Computed values

W (110), bare, reaction C2H6Si* → CH3* + CH3Si* at a full inhibitor layer of dichlorodimethylsilane (bound by SiMe2Cl2 → SiC2H6* + 2 Cl*; 2.0 per nm²), 1.48 nm² of surface per supercell by r2SCAN+rVV10 (remark: other bonds change too) → atoms-in-molecules (AIM) charge of the reacting W atom at the transition state 0.26 e, atoms-in-molecules (AIM) charge of the reacting Si atom at the transition state 0.72 e, atoms-in-molecules (AIM) charge of the reacting C atom at the transition state -0.46 e